crystal  symmetry  method  permittivity at 633 nm (ε1)  permittivity at 633 nm (ε2)
TaRh6Sn  P4/mmm  r2SCAN  4.9  32
tetragonal Ta4CoB  P4/mcc  r2SCAN  -0.73  29
trigonal La2Pd3PtAl2  P3m1  r2SCAN  -3.1  9.5
monoclinic Zr2CuAs  P21/m  r2SCAN  7.2  13